DFT results

Crystal  System  Theory  Remark  Result
the Al vacancy on Al-terminated θ-CuAl2(001)  ideal cut, lowest-energy termination  RPBE  the same calculation in r2SCAN missed its lab check on pure metals' adatoms  migration barrier 0.58 eV; activation energy of diffusion, formation plus migration (stoichiometric crystal at 300 °C) 1.12 eV
oxygen-vacancy–selenium complex near the interface of an amorphous Al2O3 film on amorphous InGaZnO4  at a depth of 0.6 Å in amorphous Al2O3 from interface 1  TASK  one site in one model; a metastable level in HSE06; includes a wider rearrangement of the stack; the same calculation in HSE06 missed its lab check  transition level above valence band of amorphous InGaZnO4 (+2/+1) 1.43 eV; transition level above valence band of amorphous InGaZnO4 (+1/0) 1.03 eV
a-InGaZnO4 (cooling rate 270 K/ps)  In atom (bonded to 6 O; 3.82 Å from the defect) at interstitial H (charge -1; as H on metal; nearest metals In at 1.8 Å, In at 1.9 Å, In at 2.6 Å, Zn at 3.2 Å and In at 3.6 Å)  DFT-r2SCAN  such values missed their lab check, which had only other elements; a learned potential made the glass; usually not the lowest form at this charge  quadrupole coupling C_Q of ¹¹⁵In -183 MHz; field-gradient asymmetry η 0.56
C in place of one Si atom in the top plane of the Si-terminated CoSi2(111) surface  -  RPBE on rescaled rev-vdW-DF2 geometries  the same calculation in rev-vdW-DF2 missed its lab check on pure metals; the thin clean slab is slightly more stable with its upper planes slid; reference state: a whole plane shifted sideways, so it may depend on the slab's size  segregation energy (from the like site 6.1 Å deep, negative if this site is favored) -0.59 eV
the third intermediate in the aqueous cleavage of the Si-N bond of Si(NH2)3-NHSiH3 (a cluster model of silicon nitride) by acetic acid  3 further explicit waters, etchant at 1 mol/L, associative path; at this point: adduct  ωB97M-V/SMD//B3LYP-D4  -  Si-N Wiberg bond order (bond to the leaving group) 0.61; intrinsic atomic orbital charge on the central Si 1.70 e; intrinsic atomic orbital charge on the leaving N -1.16 e
gas-phase reaction SiI3N(CH3)2 → CH3NCH2 + SiHI3  -  optB88-vdW//PBE0-D3(BJ)  not checked against measurements  reaction enthalpy at 298 K 150.9 kJ/mol
adsorbed CH3CH2CH2C on Ni/Si-terminated NiSi(111)  -  RPBE//rev-vdW-DF2  the same calculation in rev-vdW-DF2 missed its lab check  formation energy (against CH4(g) and H2(g)) 3.83 eV
reaction Ru(acac)* + H* → Ru* + Hacac* on Ru/Si-terminated CsCl-type RuSi(110)  Hacac: acetylacetone (enol), acac: acetylacetonate  harmonic transition-state theory on RPBE//rev-vdW-DF2  only an estimate, as no saddle converged  log10 of the forward rate constant in s⁻¹ (200 °C, per site at unit coverages) -8.8; log10 of the forward rate constant in s⁻¹ (300 °C, per site at unit coverages) -5.1; log10 of the forward rate constant in s⁻¹ (400 °C, per site at unit coverages) -2.5; log10 of the backward rate constant in s⁻¹ (300 °C, per site at unit coverages) 11.2
amorphous indium gallium oxide with an atomic In:Ga ratio of 3:1  O atom (neighbours In at 2.14 Å (which has 6 O), In at 2.19 Å (6 O), In at 2.19 Å (6 O), In at 2.35 Å (6 O)), pristine structure from quench run 4, 1 eV line broadening, absolute energy scale set by the measured peak of ZnO  r2SCAN with a full core hole  not checked against measurements; a learned potential made the glass  peak cross-section of the O K-edge absorption (1st of 3 peaks) 1.08 Mb; peak cross-section of the O K-edge absorption (2nd of 3 peaks) 0.74 Mb; peak cross-section of the O K-edge absorption (3rd of 3 peaks) 0.91 Mb
α-cristobalite SiO2(101) surface with a coverage of 4.9 F/nm²  etch step (*O)SiF3 + CF2(g) → SiF3-CF2-*O (CF2 inserting into the Si-O back bond; once the site has reacted with 2 HF), simulation box with 1.63 nm² in-plane area  r2SCAN+rVV10  -  zero-point correction to the activation barrier (from the adsorbed state) 0.03 eV; zero-point correction to the transition-state energy (relative to the separated reactants) 0.08 eV; zero-point correction to the adsorption energy before reaction 0.05 eV; zero-point correction to the reaction energy (from the separated reactants to the product) 0.11 eV
(Na, F) co-substituted perovskite SrTiO3 (1 Na on Sr sites and 1 F on O sites per 4 formula units)  lowest-energy config. found, stress = 0, SG Cm  r2SCAN+rVV10  not checked against measurements  largest displacement of O from its ideal site 0.37 Å; largest displacement of F from its ideal site 0.37 Å
gas-phase dissociation TeMe(vinyl)⁻ (in loosely held pieces) → TeMe⁻ + C2H3  -  ωB97M-V//ωB97X-D3(BJ)  not checked against measurements; the ion is at best metastable  dissociation energy at 0 K 0.77 eV